r²SCAN+rVV10 gives Bi adatom on free-standing 1L 1H-MoS2 with a V_Mo + 3V_S defect complex of adjacent sites, cut from the upper face (where it lands from above, in a periodic sheet of 77 atoms) a HOMO level, with the atom-side vacuum level as zero of -5.57 eV and a lowest unoccupied level relative to vacuum on the atom side of -5.11 eV.